DFT results

According to r2SCAN, a LaAsS3(010) slab (Pna21) (outermost layer S, subsurface 2 S) has an outward relaxation of surface S atoms relative to the slab center of 0.30 Å.